Simulation summary

Formula & Symmetry & System & Functional & Result & measured \\
\hline
CdCl2-type nickelous chloride & R$\bar{3}$m & -3% (0001) biaxial strain & HSEsol & largest local magnetic moment (spin contribution) 1.600 Bohr magnetons & unstrained NiCl2 (CdCl2 type, R-3m): ordered moment 2.11 μB (for Ni) \\
2H-WS2 & P63/mmc & +3% biaxial strain in the (0001) plane & LDA & computed E$_{gap}$ 0.61 eV & unstrained WS2 (2H, P63/mmc): band gap 1.35 eV (bulk) \\